First-principles data

pristine W(110), HfCl4 adsorbed on a full inhibitor layer of trimethoxy(propyl)silane (bound by Si(nPr)(OMe)3 → SiC5H13O2* + CH2O* + ½ H2; 2.0 per nm²), 1.48 nm² cell
functional: optB88-vdW//r2SCAN+rVV10
remark: not checked against measurements
non-dissociative adsorption energy (negative if bound): -1.96 eV

a-Al$_2$O$_3$ (OH coverage 7.2 nm⁻²) after Ru(dmbd)(CO)$_3$(g) → Ru(dmbd)(CO)$_2$(ads) + CO(g), H2 adsorbed, 1.11 nm² cell
functional: r2SCAN+rVV10
remark: not checked against measurements; one patch of a glass that a learned potential made; the slab has a lower form
non-dissociative adsorption energy (negative if bound): -0.10 eV